First-principles data

1. Ga1 In1 Sb2 (Cm, monoclinic): r2SCANh (remark: doubtful: it includes the strain energy of another functional's geometry) energy difference ΔE with respect to the Cm arrangement having 39% dissimilar-atom pairs 8.833 meV atom⁻¹